PBE+D4 run on BO2N (Pmm2) (remark: doubtful: it includes the strain energy of another functional's geometry) finished: heat of formation = -0.70 eV atom⁻¹
MS2 run on CsK3I2Br2 (I4/mmm) (remark: doubtful: it includes the strain energy of another functional's geometry) finished: heat of formation = -1.77 eV atom⁻¹
PBE run on Co2Ni2GeSi3 (Pm) (remark: doubtful: it includes the strain energy of another functional's geometry) finished: heat of formation = -0.44 eV atom⁻¹
SCAN run on Sn2BiSb3Te8 (Pm) (remark: doubtful: it includes the strain energy of another functional's geometry) finished: heat of formation = -0.03 eV atom⁻¹
r2SCAN run on tetragonal calcium titanate finished: heat of formation = -3.47 eV atom⁻¹ [experiment: CaTiO3 (Pnma): formation enthalpy = -397.4 kcal/mol]
PBE run on Ni2Si (Pnma) (remark: doubtful: it includes the strain energy of another functional's geometry) finished: heat of formation = -0.51 eV atom⁻¹ [experiment: formation enthalpy = -33.5 kcal/mol (298 K, listed as formation energy)]
LDA run on Ag4BrCl3 (Pm-3m) finished: heat of formation = -0.52 eV atom⁻¹
PBEsol run on Sr2Cu3O5 (Immm) finished: heat of formation = -1.53 eV atom⁻¹